DFT results

| formula | symmetry | method | mean electron effective mass [electron masses] |
|---|---|---|---|
| Bi₄SeS₃Te₂ | Pm | rVV10 | 0.14 |